First-principles data

Task: estimate the r²SCAN+rVV10 result for the Ruddlesden-Popper form of Sr$_{4}$Ti$_{3}$O$_{10}$ ((001) film at +1% biaxial strain, space group Fmm2, the ideal Ruddlesden-Popper cell's axes a ≤ b) (remark: not checked against measurements; functionals disagree on whether it's polar).
Answer: mean polar displacement of Ti along a 0.039 Å, mean polar displacement of Ti along b 0.039 Å and mean polar displacement of Ti along c 0.000 Å

Q: What does B2GP-PLYP-D3(BJ)//ωB97X-D3(BJ) give for the loss of CO from BBr$_{3}$(CO) to give BBr$_{3}$ in the gas phase (remark: not checked against measurements)?
A: The bond dissociation energy at 0 K is 0.06 eV.